Calculated properties

Calculations on Al3BNP3 (space group Cm) with optB88-vdW yield a hole mass (harmonic mean over directions) of 0.360 m_e. Calculations on Cs4Zn4AsP3 (space group Imm2) with DFT (r2SCAN) yield a hole mass (harmonic mean over directions) of 0.209 m_e, a highest zone-centre vibration of the computed cell of 329.2 cm⁻¹ and an energy of mixing from CsZnP and CsZnAs in the P63/mmc structure of 2.643 meV/atom.